1. polar orthorhombic (Pca21) HfO2, (101) film at +1% biaxial strain: LDA (remark: not checked against measurements) calculated E_g 4.32 eV
2. monoclinic (P21/c) ZrO2 with Ce on 6.25% of the cation sites, clamped to the polar phase's (001) plane at +2% biaxial strain, in its own lowest orientation, one quasi-random Zr30Ce2O64 cell: PBEsol (remark: not checked against measurements) calculated E_g (counting any defect levels) 2.20 eV
3. wurtzite AlN co-doped with Ca (4.17% of cation sites) and Hf (4.17% of cation sites), stress-free, one Al44Ca2Hf2N48 SQS, homogeneous ferroelectric reversal along the path through the layered-hexagonal nonpolar reference: HSE06 on r²SCAN+rVV10 geometries calculated E_g (at the transition state) 4.05 eV
4. polar Pca2₁ HfO2 with cation-site Al and anion-site F fractions of 3.12% and 1.56% respectively, zero stress, one Hf31AlO63F special quasirandom structure (SQS): HSE06 on r²SCAN+rVV10 geometries (remark: not checked against measurements) calculated E_g (counting any defect levels) 6.13 eV
5. rs-GaN with 8.33 cation% Zn and 4.17 cation% Ta, zero stress, one Ga42Zn4Ta2N48 special quasirandom structure (SQS): r2SCAN (remark: the same calculation in HSE06 missed its lab check) calculated E_g (counting any defect levels) 1.16 eV
6. zinc blende AlN with Si on 12.5% of the cation sites and compensating vacancies on 4.17% of the cation sites, stress-free, one quasi-random Al40Si6N48 cell: LDA (remark: the same calculation in HSE06 missed its lab check) calculated E_g (counting any defect levels) 1.77 eV
7. Al-doped tetragonal (P42/nmc) HfO2 with Al on 6.25% of cation sites and compensating vacancies on 1.56% of O sites, in-plane cell vectors of the polar phase's (111) plane scaled by -1% biaxial strain, own orientation of lowest energy, one special quasi-random Hf30Al2O63 cell: HSE06 on r²SCAN+rVV10 geometries (remark: not checked against measurements; the tetragonal cell is distorted, and is tetragonal only on average) calculated E_g (counting any defect levels) 5.86 eV
8. tetragonal ZrO2 (P42/nmc) whose cation sites are 6.25% Y and 3.12% Ti and whose O sites are 1.56% vacant for charge compensation, zero stress, one Zr29Y2TiO63 special quasirandom structure (SQS): HSE06 (remark: not checked against measurements) calculated E_g (counting any defect levels) 5.39 eV
9. scandium-doped GaN, hexagonal BN-like polymorph with planarity enforced, 45.8% cation-site doping, zero stress, one Ga26Sc22N48 special quasirandom structure (SQS): HSE06 on r²SCAN+rVV10 geometries (remark: this method missed its lab check) calculated E_g (counting any defect levels) 2.77 eV
10. P21/c-phase Hf0.5Zr0.5O2 doped with tungsten (12.5% of cation sites), charge-balanced by cation vacancies (6.25% of cation sites), zero stress, one Zr14Hf12W4O64 special quasirandom structure (SQS): HSE06 (remark: not checked against measurements) calculated E_g (counting any defect levels) 4.34 eV
11. Dy-doped tetragonal (P42/nmc) HfO2 with Dy on 18.8% of cation sites and compensating vacancies on 4.69% of O sites, zero stress, one Hf26Dy6O61 special quasirandom structure (SQS): HSE06 (remark: not checked against measurements; the tetragonal cell is distorted, and is tetragonal only on average; nearer to cubic than to tetragonal; 4f levels left out) calculated E_g (counting any defect levels) 5.88 eV
12. perovskite CaHfO3, (110) film at -2% biaxial strain, space group Pnma: HSE06 on r²SCAN+rVV10 geometries (remark: not checked against measurements) calculated E_g 6.15 eV